Computed values

Q: What does ωB97M-V/SMD//B3LYP-D4 with no outer waters give for the aqueous conversion of [Mg(HO2)(H2O)5]⁺ (octahedral, singlet, ligand bound by 1 O, protonated at O) to [Mg(HO2)(H2O)4]⁺ (octahedral, singlet, ligand bound by 1 O and 1 OH, protonated at coordinated O) (balanced by liquid water; ligand, in any protonation state: peroxide) (remark: not checked against measurements)?
A: The standard Gibbs energy change at 25 °C is 1.9 kJ/mol.